According to transition-state theory on optB88-vdW//r2SCAN+rVV10, the reaction C5HF6O2* + H2 → Hhfac + H* at a full inhibitor layer of hexafluoroacetylacetone (enol) (bound by Hhfac → C5HO2F6* + ½ H2; 2.5 per nm²) on clean ruthenium (0001) surface (at a gas pressure of 10 Pa, in a 1.57 nm² simulation cell) (remark: r2SCAN+rVV10 missed its lab check on layers' densities and losses; the adsorbed molecule has a nearly broken bond; the loss may only thin the layer; with estimated vibrations) has a log10 of the net rate per site in s⁻¹, ignoring competing reactions (150 °C) of -7.4, a log10 of the net rate per site in s⁻¹, ignoring competing reactions (250 °C) of -4.0, a log10 of the net rate per site in s⁻¹, ignoring competing reactions (350 °C) of -1.8 and a log10 of the net rate per site in s⁻¹, ignoring competing reactions (450 °C) of -0.3. At the transition-state theory on HSE06-D3(BJ)//r2SCAN+rVV10 level, the reaction Ru(C6H6)(chd) → Ru(C6H6)* + chd (Ru(C6H6)(chd) = (benzene)(1,3-cyclohexadiene)ruthenium) on Cu2O(100) with 5.6 bridging OH per nm² (a model of copper's native oxide) (1.43 nm² cell, gas at 10 Pa) (remark: r2SCAN+rVV10 missed its lab check on sticking probabilities; a lower path may exist; from a constrained structure, not a true saddle; with estimated vibrations) shows a log10 of the net rate per site in s⁻¹, ignoring competing reactions (150 °C) of -23.2, a log10 of the net rate per site in s⁻¹, ignoring competing reactions (250 °C) of -19.1, a log10 of the net rate per site in s⁻¹, ignoring competing reactions (350 °C) of -16.4 and a log10 of the net rate per site in s⁻¹, ignoring competing reactions (450 °C) of -14.3. According to transition-state theory on r2SCAN+rVV10, the reaction RuCpEt(CO)2 → Ru(C5H5)Et(CO)* + CO (RuCpEt(CO)2 = dicarbonyl(cyclopentadienyl)(ethyl)ruthenium) at a full inhibitor layer of (dimethylamino)trimethylsilane (bound by SiMe3(NMe2) + H* → SiC3H9* + C2H7N; 0.7 per nm²) on methylated amorphous SiO₂ with 2.8 Si-CH₃/nm² and 1.4 OH/nm² (model of SiOCH) (at a gas pressure of 10 Pa, in a 1.45 nm² simulation cell) (remark: not checked against measurements; an unconfirmed saddle; one patch of a glass that a learned potential made; the separated products may be too high; the slab may have a lower form; with estimated vibrations) has a log10 of the net rate per site in s⁻¹, ignoring competing reactions (150 °C) of -23.0, a log10 of the net rate per site in s⁻¹, ignoring competing reactions (250 °C) of -18.9 and a log10 of the net rate per site in s⁻¹, ignoring competing reactions (350 °C) of -16.1. At the transition-state theory on optB88-vdW//r2SCAN+rVV10 level, the reaction [C6H5N]H* + SiH3(NiPr2) → [C6H5N]SiH3* + HNiPr2 (SiH3(NiPr2) = (diisopropylamino)silane) at a full inhibitor layer of aniline (bound by aniline → C6H6N* + ½ H2; 2.6 per nm²) on clean molybdenum (110) surface (at a gas pressure of 10 Pa, in a 1.54 nm² simulation cell) (remark: not checked against measurements; an unconfirmed saddle; with estimated vibrations) shows a log10 of the net rate per site in s⁻¹, ignoring competing reactions (150 °C) of -14.9, a log10 of the net rate per site in s⁻¹, ignoring competing reactions (250 °C) of -12.4 and a log10 of the net rate per site in s⁻¹, ignoring competing reactions (350 °C) of -10.7. According to transition-state theory on optB88-vdW//r2SCAN+rVV10, the reaction O-H* + HfCp(NMe2)3 → O-Hf(C5H5)(NMe2)2* + HNMe2 (HfCp(NMe2)3 = (cyclopentadienyl)tris(dimethylamido)hafnium) at a full inhibitor layer of aniline (bound by aniline + OH* → C6H6N* + H2O; 4.2 per nm²), less one molecule per cell, on amorphous HfO2 with 6.7 OH per nm² (1.19 nm² cell, gas at 10 Pa) (remark: not checked against measurements; a surface atom is drawn up, over an unknown barrier; an unconfirmed saddle; one patch of a glass that a learned potential made; with estimated vibrations) has a log10 of the net rate per site in s⁻¹, ignoring competing reactions (150 °C) of -9.4, a log10 of the net rate per site in s⁻¹, ignoring competing reactions (250 °C) of -8.6 and a log10 of the net rate per site in s⁻¹, ignoring competing reactions (350 °C) of -8.0. According to transition-state theory on r2SCAN+rVV10, the reaction MoOCl4 → MoOCl3* + Cl* at a full inhibitor layer of ethanol (bound by EtOH → C2H5O* + ½ H2; 6.7 per nm²) on clean TiN (100) facet (at a gas pressure of 10 Pa, in a 1.78 nm² simulation cell) (remark: not checked against measurements; a product has no bond to the surface, and might desorb; each molecule is taken to wait as the bound ion; the adsorbed precursor is ionized, so this holds only at about one per cell; the product can fall back, so it assumes a further step that takes 1 s; with estimated vibrations) has a log10 of the net rate per site in s⁻¹, ignoring competing reactions (250 °C) of -2.5, a log10 of the net rate per site in s⁻¹, ignoring competing reactions (400 °C) of -2.8 and a log10 of the net rate per site in s⁻¹, ignoring competing reactions (550 °C) of -4.7. According to transition-state theory on rev-vdW-DF2//r2SCAN+rVV10, the reaction O-H* + Ru(tmm)(CO)3 → O-Ru(CO)3(tmm·H)* (Ru(tmm)(CO)3 = tricarbonyl(trimethylenemethane)ruthenium) at a full inhibitor layer of 3-hexyne (bound by hexyne + H* → C6H11*; 2.7 per nm²) on amorphous MoO₃ with 4.1 OH/nm² (model of the native oxide on Mo) (at a gas pressure of 10 Pa, in a 1.46 nm² simulation cell) (remark: not checked against measurements; a structure isn't fully relaxed; from a constrained structure, not a true saddle; one patch of a glass that a learned potential made; the product can fall back, so it assumes a further step that takes 1 s; with estimated vibrations) has a log10 of the net rate per site in s⁻¹, ignoring competing reactions (150 °C) of -21.9, a log10 of the net rate per site in s⁻¹, ignoring competing reactions (250 °C) of -20.2 and a log10 of the net rate per site in s⁻¹, ignoring competing reactions (350 °C) of -19.1. At the transition-state theory on rev-vdW-DF2//r2SCAN+rVV10 level, the reaction MoCl5 → MoCl4* + Cl* at a full inhibitor layer of (dimethylamino)trimethylsilane (bound by SiMe3(NMe2) + H* → SiC3H9* + C2H7N; 2.7 per nm²), less one molecule per cell, on a-WO₃ surface (4.1 OH nm⁻²) representing the native oxide of tungsten (at a gas pressure of 10 Pa, in a 1.46 nm² simulation cell) (remark: not checked against measurements; from a constrained structure, not a true saddle; one patch of a glass that a learned potential made; the product can fall back, so it assumes a further step that takes 1 s; with estimated vibrations) shows a log10 of the net rate per site in s⁻¹, ignoring competing reactions (250 °C) of -6.9, a log10 of the net rate per site in s⁻¹, ignoring competing reactions (400 °C) of -8.3 and a log10 of the net rate per site in s⁻¹, ignoring competing reactions (550 °C) of -9.2. According to transition-state theory on rev-vdW-DF2//r2SCAN+rVV10, the reaction Hf(NMe2)4 → Hf(NMe2)3* + NMe2* (Hf(NMe2)4 = tetrakis(dimethylamido)hafnium) at a full inhibitor layer of aniline (bound by aniline → C6H6N* + ½ H2; 2.0 per nm²), less one molecule per cell, on clean cobalt (0001) surface (at a gas pressure of 10 Pa, in a 1.47 nm² simulation cell) (remark: not checked against measurements; from a constrained structure, not a true saddle; the product can fall back, so it assumes a further step that takes 1 s; the top may be a constrained point on the way into the layer; with estimated vibrations) has a log10 of the net rate per site in s⁻¹, ignoring competing reactions (150 °C) of -0.4, a log10 of the net rate per site in s⁻¹, ignoring competing reactions (250 °C) of -3.9 and a log10 of the net rate per site in s⁻¹, ignoring competing reactions (350 °C) of -6.2. According to transition-state theory on rev-vdW-DF2//r2SCAN+rVV10, the reaction [C6H4N3]* + HfCl4 → Cl* + [C6H4N3]HfCl3 at a full inhibitor layer of benzotriazole (bound by benzotriazole + NH2* → C6H4N3* + NH3; 3.4 per nm²), less one molecule per cell, on amorphous Si₃N₄ with surface densities of 4.3 NH₂ and 4.3 NH per nm² (at a gas pressure of 10 Pa, in a 1.16 nm² simulation cell) (remark: not checked against measurements; an unconfirmed saddle; its edge-sharing tetrahedra may be unusually reactive; one patch of a glass that a learned potential made; the slab has a lower form; with estimated vibrations) has a log10 of the net rate per site in s⁻¹, ignoring competing reactions (150 °C) of 2.1, a log10 of the net rate per site in s⁻¹, ignoring competing reactions (250 °C) of 1.5 and a log10 of the net rate per site in s⁻¹, ignoring competing reactions (350 °C) of 1.0. At the transition-state theory on rev-vdW-DF2//r2SCAN+rVV10 level, the reaction SiMe(NMe2)3 → SiMe(NMe2)2* + NMe2* (SiMe(NMe2)3 = tris(dimethylamino)(methyl)silane) on a-Al₂O₃ with a surface OH coverage of 7.2 per nm² (at a gas pressure of 10 Pa, in a 1.11 nm² simulation cell) (remark: this method missed its lab check on sticking probabilities; a lower path may exist; one patch of a glass that a learned potential made; other bonds change too; the slab has a lower form; with estimated vibrations) shows a log10 of the net rate per site in s⁻¹, ignoring competing reactions (150 °C) of -15.8, a log10 of the net rate per site in s⁻¹, ignoring competing reactions (250 °C) of -13.8, a log10 of the net rate per site in s⁻¹, ignoring competing reactions (350 °C) of -12.5 and a log10 of the net rate per site in s⁻¹, ignoring competing reactions (450 °C) of -11.9. At the transition-state theory on HSE06-D3(BJ)//r2SCAN+rVV10 level, the reaction Si-H* + HfCpCl3 → Si-HfCl3* + CpH (HfCpCl3 = trichloro(cyclopentadienyl)hafnium) on Si(100)-2×1:H, with a single H on every dimer atom (at a gas pressure of 10 Pa, in a 1.18 nm² simulation cell) (remark: r2SCAN+rVV10 missed its lab check on sticking probabilities; the saddle may be that of another motion; with estimated vibrations) shows a log10 of the net rate per site in s⁻¹, ignoring competing reactions (150 °C) of -18.6, a log10 of the net rate per site in s⁻¹, ignoring competing reactions (250 °C) of -15.4, a log10 of the net rate per site in s⁻¹, ignoring competing reactions (350 °C) of -13.2 and a log10 of the net rate per site in s⁻¹, ignoring competing reactions (450 °C) of -11.6. According to transition-state theory on r2SCAN+rVV10, the reaction Hf(NEtMe)4 → C12H31HfN4* + H* (by C-H scission, on the surface's metal atoms; Hf(NEtMe)4 = tetrakis(ethylmethylamido)hafnium) on O-precovered W(110) (θ = 0.5 ML, threefold hollows, 2×1 structure) (at a gas pressure of 10 Pa, in a 1.13 nm² simulation cell) (remark: this method missed its lab check on sticking probabilities; assumes that the H is carried off; crowded by its periodic images; with estimated vibrations) has a log10 of the net rate per site in s⁻¹, ignoring competing reactions (150 °C) of 4.1, a log10 of the net rate per site in s⁻¹, ignoring competing reactions (250 °C) of 4.1, a log10 of the net rate per site in s⁻¹, ignoring competing reactions (350 °C) of 4.0 and a log10 of the net rate per site in s⁻¹, ignoring competing reactions (450 °C) of 4.0. At the transition-state theory on rev-vdW-DF2//r2SCAN+rVV10 level, the reaction Hf(NO3)4 → Hf(NO3)3* + NO3* (with one of the surface's OH pulled off it and onto the Hf) on a-Ta₂O₅ with a surface OH coverage of 4.7 per nm² (at a gas pressure of 10 Pa, in a 1.27 nm² simulation cell) (remark: this method missed its lab check on sticking probabilities; one patch of a glass that a learned potential made; the product can fall back, so it assumes a further step that takes 1 s; the slab has a lower form; with estimated vibrations) shows a log10 of the net rate per site in s⁻¹, ignoring competing reactions (150 °C) of -5.4, a log10 of the net rate per site in s⁻¹, ignoring competing reactions (250 °C) of -4.3, a log10 of the net rate per site in s⁻¹, ignoring competing reactions (350 °C) of -4.5 and a log10 of the net rate per site in s⁻¹, ignoring competing reactions (450 °C) of -6.1. At the transition-state theory on optB88-vdW//r2SCAN+rVV10 level, the reaction HfCp(NMe2)3 → C11H22HfN3* + H* (by C-H scission; HfCp(NMe2)3 = (cyclopentadienyl)tris(dimethylamido)hafnium) at a full inhibitor layer of pivalic acid (bound by tBuCOOH → C5H9O2* + ½ H2; 3.4 per nm²), less one molecule per cell, on bare Cu(111) (1.48 nm² cell, gas at 10 Pa) (remark: not checked against measurements; an unconfirmed saddle; assumes that the H is carried off; the inhibitors move aside, over an unknown barrier; with estimated vibrations) shows a log10 of the net rate per site in s⁻¹, ignoring competing reactions (150 °C) of -6.3, a log10 of the net rate per site in s⁻¹, ignoring competing reactions (250 °C) of -5.3 and a log10 of the net rate per site in s⁻¹, ignoring competing reactions (350 °C) of -4.8. According to transition-state theory on optB88-vdW//r2SCAN+rVV10, the reaction MoO2Cl2 → MoOCl2* + O* at a full inhibitor layer of butanal (bound by butanal → C4H7O* + H*; 3.8 per nm²) on clean C54-TiSi₂(001) (at a gas pressure of 10 Pa, in a 1.57 nm² simulation cell) (remark: not checked against measurements; other bonds change too; the inhibitors move aside, over an unknown barrier; the product can fall back, so it assumes a further step that takes 1 s; the slab has a lower form; with estimated vibrations) has a log10 of the net rate per site in s⁻¹, ignoring competing reactions (250 °C) of 4.2, a log10 of the net rate per site in s⁻¹, ignoring competing reactions (400 °C) of 2.7 and a log10 of the net rate per site in s⁻¹, ignoring competing reactions (550 °C) of -0.3. At the transition-state theory on optB88-vdW//r2SCAN+rVV10 level, the reaction O-[C3H9Si]* + Hf(NMe2)4 → O-Hf(NMe2)3* + [C3H9Si]NMe2 (Hf(NMe2)4 = tetrakis(dimethylamido)hafnium) at a full inhibitor layer of (dimethylamino)trimethylsilane (bound by SiMe3(NMe2) + H* → SiC3H9* + C2H7N; 2.5 per nm²), less one molecule per cell, on native-oxide model for ruthenium consisting of a disordered RuO₂ layer on Ru(0001) with 3.8 OH per square nanometre (at a gas pressure of 10 Pa, in a 1.57 nm² simulation cell) (remark: not checked against measurements; from a constrained structure, not a true saddle; its electronic state is in doubt; one patch of a glass that a learned potential made; other bonds change too; the top may be a constrained point on the way into the layer; with estimated vibrations) shows a log10 of the net rate per site in s⁻¹, ignoring competing reactions (150 °C) of -22.6, a log10 of the net rate per site in s⁻¹, ignoring competing reactions (250 °C) of -19.2 and a log10 of the net rate per site in s⁻¹, ignoring competing reactions (350 °C) of -17.0. At the transition-state theory on r2SCAN+rVV10 level, the reaction Hf(NMe2)4 → C8H23HfN4* + H* (by C-H scission; Hf(NMe2)4 = tetrakis(dimethylamido)hafnium) at a full inhibitor layer of 3-hexyne (bound by hexyne → C6H9* + ½ H2; 3.0 per nm²), less one molecule per cell, on bare Pt(111) (1.67 nm² cell, gas at 10 Pa) (remark: not checked against measurements; assumes that the H is carried off; with estimated vibrations) shows a log10 of the net rate per site in s⁻¹, ignoring competing reactions (150 °C) of 2.1, a log10 of the net rate per site in s⁻¹, ignoring competing reactions (250 °C) of 0.5 and a log10 of the net rate per site in s⁻¹, ignoring competing reactions (350 °C) of -0.5.